First-principles data

La3Rh2In3 (P-62m), (10-10) facet, thickness t = 19.8 Å by r2SCAN+SOC => WF 2.54 eV
Au2ZnAl2 (Pmmn), (010) facet, thickness t = 4.3 Å by r2SCAN+D3(BJ) => WF 4.48 eV